Simulation summary

| crystal | case | theory | remark | number of back bonds broken in the simulation cell |
|---|---|---|---|---|
| initially unpassivated copper (100) surface with nitrogen adsorbed to an areal density of 3.9 atoms/nm² | 1.01 nm² cell | r2SCAN+rVV10 | - | 0.0 |
| α-Al2O3 (0001), hydroxylated to 15.3 bridging OH per nm², with 1.5 HF adsorbed per nm² | 1.37 nm² cell | r2SCAN+rVV10 | a rebuilt layer, which a real surface needn't reach | 4 |
| initially unpassivated aluminum (110) surface with oxygen adsorbed to an areal density of 6.7 atoms/nm² | 0.90 nm² cell | r2SCAN+rVV10 | a rebuilt layer, which a real surface needn't reach | 18 |
| initially bare Ge(100), with buckled dimers (p(2×2)), after adsorbing 1.6 F per nm² | 1.28 nm² cell | r2SCAN+rVV10 | - | 0.0 |
| chlorine-modified α-quartz SiO2(0001), obtained from the bare siloxane-terminated surface by replacing 1.4 O/nm² with 2 Cl apiece | 1.44 nm² cell | r2SCAN+rVV10 | a rebuilt layer, which a real surface needn't reach | 1 |
| Si(100)-(2×1), with one H on each dimer atom, after replacing 1.7 H per nm² by I | 1.18 nm² cell | r2SCAN+rVV10 | - | 0.0 |
| aminated m-HfO2(001) (3.8 μ-NH2/nm², 3.8 μ-OH/nm²) + 7.6 adsorbed HCl/nm² | 1.05 nm² cell | r2SCAN+rVV10 | a rebuilt layer, which a real surface needn't reach; the starting surface has a lower form | 7 |